Computed values

Formula; Space group; System; Method; Remark; net magnetic moment of the simulation cell (spin only) [Bohr magnetons]; Maximum local spin moment [Bohr magnetons]
Ga₃Al₃As₅Sb; P3m1, #156; neutral arsenic monovacancy (V(As)) (site 2 of 5), cell size N_atoms = 36; DFT (PBE); doubtful: the moment doesn't fit the electron count, so bands are partly filled on this k-mesh; 0.641; 0.040
M-yttrium orthotantalate; -; yttrium-site magnesium (Mg(Y)), 1 out of 4; DFT (PBEsol); -; 0.925; 0.112
WMoTe₄; P-3m1, #164; tellurium-site bismuth (Bi(Te)) (site 3 of 4), 1 out of 24; r2SCAN meta-GGA; doubtful; 0.378; 0.054
RbH2CdOI3; Cc; N substituting for O, 1 in 4; DFT-LDA; -; 1; 0.772
ZrSn₂S₅Se; P3m1, #156; selenium-site arsenic (As(Se)), 1 out of 4; r2SCAN+D3(BJ); doubtful: the moment doesn't fit the electron count, so bands are partly filled on this k-mesh; 0.778; 0.239
double perovskite strontium nickel molybdate; I4/m, #87; neutral strontium monovacancy (V(Sr)), cell size N_atoms = 40; DFT (PBEsol); -; 6; 1.173
Sr3Ti2SnO9; P4/mmm; P substituting for O (site 1 of 4), 1 in 18; DFT (PBE); doubtful: the moment doesn't fit the electron count, so bands are partly filled on this k-mesh; 0.882; 0.342
calcium difluoride; I4/mmm, #139; neutral fluorine monovacancy (V(F)), +1% biaxial strain in the (001) plane, 24-atom supercell; WC; -; 1; 0.026